## Cs4NF in C2/m, (010) surface, 4.5 Å thick film
DFT (PBE) results
remark: doubtful
workfunction: 1.81 eV

## Fe8S4Te3Se, nanosheet
WC results
remark: doubtful
workfunction: 4.88 eV

## YCu in Pm-3m, (110) surface, 9.7 Å film
DFT (PBEsol) results
workfunction: 3.26 eV

## Sc3CoC4 in Immm, (100) surface, 5.1 Å thick film
DFT-LDA results
workfunction: 4.07 eV

## LiTiO2 in I41/amd, (100) surface, 4.1 Å thick film
DFT (PBEsol) results
workfunction: 1.96 eV

## ZrC, slab cut parallel to the (001) plane, around 9 angstroms thick, outermost zirconium swapped out for niobium
RPBE results
workfunction: 3.62 eV

## ThGe2 in Cmcm, (001) surface, 7.9 Å film
r2SCAN meta-GGA results
workfunction: 3.73 eV

## CoNi2Si6 in P-3m1, (10-10) surface, 6.6 Å film
DFT (PBE) results
workfunction: 4.79 eV